Simulation summary

formula & case & method & remark & result \\
\hline
unimolecular decomposition of TiO⁻ to Ti and O⁻ in vacuum & - & ωB97M-V//ωB97X-D3(BJ) & not checked against measurements; unsure, as CCSD(T) disagrees; a ground state's spin is unsure & dissociation energy at 0 K 6.25 eV \\
B1-phase Al0.75Sc0.25N with Ga occupying 50% of cation sites & fully relaxed Ga24Sc12Al12N48 supercell, one special quasi-random structure & r²SCAN+rVV10 & - & effective coordination number of N 5.9; mean bond length of N 2.117 Å \\
pristine Mo(110) & surface Mo atom (bonded to 10 Mo, and to P of the adsorbate; level with the adsorbate-free surface's top heavy atom; one of 2 alike) beside reacted PCl3 (split into P (on Mo) and 3 × Cl (on Mo)), 0.89 nm⁻² coverage & r²SCAN ΔSCF on r²SCAN+rVV10 geometries & its lab check passed, but had no case like this; other products may be lower & core-level Mo 3d5/2 binding energy (from the Fermi level, calibrated to one measured line) 227.72 eV; core-level Mo 3d5/2 binding-energy shift (relative to the substrate's own line) -0.18 eV; initial-state part of the Mo 3d5/2 shift (relative to the substrate's own line) -0.15 eV; final-state (screening) part of the Mo 3d5/2 shift (relative to the substrate's own line) -0.03 eV \\
gas-phase DEA channel BH(NH2)2 + e⁻ → BH(NH2)⁻ + NH2 & - & r²SCAN-D4//ωB97X-D3(BJ) & not checked against measurements & thermochemical threshold energy at 0 K 5.53 eV \\
initially clean, siloxane-terminated α-quartz SiO2(0001) with 7.0 O/nm² replaced by Cl (2 Cl per O) & reaction O(surface) + 2 HCl(g) → 2 Cl(surface) + H2O(g), in-plane supercell area: 1.44 nm2 & rev-vdW-DF2//r²SCAN+rVV10 & not checked against measurements; a rebuilt layer, which a real surface needn't reach & mean reaction energy (from zero up to this coverage) 0.07 eV; mean reaction energy (from 4.9 per nm² up to this coverage) 0.49 eV \\
gas-phase reaction As(OiPr)3 → AsH(OiPr)2 + Me2CO & - & r²SCAN-D4//PBE0-D3(BJ) & not checked against measurements & activation enthalpy at 298 K (one step) 179.2 kJ/mol \\
180° DW on (10-10) in wurtzite-type Al0.333Sc0.333Ga0.333N & IDB* zigzag inversion boundary, a single random decoration of 216 lattice sites & LDA on r²SCAN+rVV10 geometries & not checked against measurements & wall energy 193 mJ/m²; mean barrier for the wall to move one step, held flat 337 mJ/m² \\
the aqueous cleavage of the Si-Ge bond of Si(GeH3)(OH)2-GeH3 (a cluster model of SiGe) by water (helped by F⁻) & 3 further explicit waters, etchant at 1 mol/L, direct path with no adduct & ωB97M-V/SMD//B3LYP-D4 & this method missed its lab check & Gibbs energy of the reactant complex relative to the separated reactants (25 °C) 14.9 kJ/mol; Gibbs energy of the first transition state relative to the separated reactants (Si-O forms, Si-Ge breaks and H transfer, 25 °C) 58.3 kJ/mol; Gibbs energy of the intermediate relative to the separated reactants (with the bond broken and a new group on the center, 25 °C) 27.2 kJ/mol; Gibbs energy of the second transition state relative to the separated reactants (H transfer, 25 °C) 30.1 kJ/mol; Gibbs energy of the product complex relative to the separated reactants (25 °C) -86.2 kJ/mol \\
gas-phase dissociative ionization e⁻ + Ru(allyl)(CO) → Ru(CO) + allyl⁺ + 2 e⁻ & - & r²SCAN-D4//ωB97X-D3(BJ) & not checked against measurements & thermochemical threshold energy at 0 K 11.09 eV \\
the gas-phase dissociative electron attachment e⁻ + Co(allyl)(CO) → Co(CO)⁻ + allyl & - & r²SCAN-D4//ωB97X-D3(BJ) & not checked against measurements & thermochemical threshold energy at 0 K 1.69 eV \\
W-site Hf paired with a neighbouring S vacancy in free-standing ML 2H-WS2 & - & dielectric-dependent range-separated hybrid r²SCAN & such values missed their lab check & transition level above valence band (0/-1) 1.14 eV; transition level below conduction band (0/-1) 1.78 eV; transition level relative to the vacuum level (0/-1) -5.29 eV; transition level above valence band (-1/-2) 2.14 eV; transition level below conduction band (-1/-2) 0.79 eV; transition level relative to the vacuum level (-1/-2) -4.29 eV \\
indium gallium oxide (amorphous, 1 In per 1 Ga) & O atom (bonded to 1 In and 2 Ga; 3.13 Å from the defect) at an O vacancy holding one H (charge +1; as H on metal; the missing O was bonded to 2 In and 1 Ga; nearest metals Ga at 1.7 Å, In at 2.1 Å, In at 2.8 Å, Ga at 3.1 Å and Ga at 3.2 Å) & r²SCAN & not checked against measurements; a learned potential made the glass; without the cell's charged background, about 0.2 eV higher per unit of positive charge; with the core hole its sign may differ & initial-state O 1s binding-energy shift (relative to its element's mean in the defect-free film) 0.16 eV; initial-state O 1s binding-energy shift (relative to the same atom without the defect) 0.09 eV \\